{"formula": "V2WMo", "sg": "Fm-3m, #225", "case": "at a pressure of 3 GPa", "xc": "DFT-r2SCAN", "minimum optical phonon frequency ω_min at the Γ point (imaginary modes negative) [cm-1]": 197.0}
{"formula": "Rb4Ta3NbO12", "sg": "Im-3m, #229", "xc": "DFT-r2SCAN", "volumetric mass density [g/cm3]": 7.393, "average nearest-neighbor distance ⟨d_NN⟩ [Å]": 2.183, "a [Å]": 8.069, "average distance from the Rb site to its 12 nearest neighbors [Å]": 2.853}
{"formula": "BSCl", "sg": "P21/m, #11", "xc": "AFQMC", "cohesive energy E_c [eV per atom]": 4.206}
{"formula": "chalcopyrite AgAlSe2", "sg": "I-42d, #122", "case": "[001] axis strained uniaxially by +2%", "xc": "DFT-PBEsol", "remark": "doubtful", "mean clamped-ion dielectric constant": 7.415, "mean long-wavelength refractive index": 2.723, "experiment": "unstrained AgAlSe2 (chalcopyrite, I-42d): refractive index 2.47"}
{"formula": "AlSb", "case": "biaxial ε_∥ = -0.75%, (110) plane", "xc": "DFT-r2SCAN", "strain energy per atom [meV/atom]": 1.220, "direction-averaged in-plane stress σ_ip (positive for tension) [GPa]": -0.889}
{"formula": "Rb2LiIrI6", "sg": "P-3m1, #164", "xc": "DFT-PBEsol", "mean atomic volume [Å^3/atom]": 37.4}
{"formula": "CdSnZn2Te4", "sg": "I-4, #82", "xc": "DFT-HSE06", "a [Å]": 6.584, "cell parameter along the c axis [Å]": 12.70, "volumetric mass density [g/cm3]": 5.262, "average nearest-neighbor distance ⟨d_NN⟩ [Å]": 2.748, "shortest Sn–neighbor distance in the first coordination shell [Å]": 3.082, "distance from tin to the furthest atom in its first coordination sphere [Å]": 3.082}
{"formula": "CsO4Br", "sg": "F-43m, #216", "case": "using the CsO4Cl cell parameters", "xc": "SevenNet-l3i5 (machine-learned potential)", "minimum optical phonon frequency ω_min at the Γ point (imaginary modes negative) [cm-1]": -55.15}
{"formula": "NaN3", "sg": "P4/mmm, #123", "xc": "HSE06@PBE", "calculated band gap [eV]": 3.77}
{"formula": "Hf3TiAl2C2", "sg": "P3m1", "xc": "DFT-HSE06", "DOS within ~0.2 eV of E_F [states/eV per atom]": 0.233}
{"formula": "β-cristobalite SiO2", "sg": "I-42d", "xc": "PET-OMAD-S (machine-learned potential)", "orientation-averaged phonon thermal conductivity at 300 K [W/m-K]": 8.376, "κ_ph(300 K) perpendicular to the c axis [W/m-K]": 8.606, "lattice thermal conductivity parallel to c (300 K) [W/m-K]": 7.916, "orientation-averaged phonon thermal conductivity at 300 K for isotopically pure material [W/m-K]": 8.388, "experiment": "SiO2 (amorphous, fused quartz): thermal conductivity 1.38 W/(m K) (300 K); SiO2 (quartz, P3121): thermal conductivity 0.0621 W/(cm K) (single crystal, in the basal plane, 300 K, recommended values, high purity); SiO2 (α-quartz, P3121): thermal conductivity 10.7 W/(m K) (single crystal, along c, 323 K)"}
{"formula": "Rb2SrPb2Se4", "sg": "C2/m, #12", "xc": "SevenNet-l3i5 (machine-learned potential)", "formation energy from the elements [eV per atom]": -1.07}